Computed values

Rb3VSe4 (Pnma) / DD-r²SCANH with spin-orbit coupling / calculated Eg: 2.99 eV
ZnAl2Se2S2 (C2) / HSE06 / calculated Eg: 3.43 eV
CuSi2P3 (Cc) / HSE06 with spin-orbit coupling / calculated Eg: 0.98 eV
NbMnH (P4/nmm) / r2SCAN / calculated Eg: 0.00 eV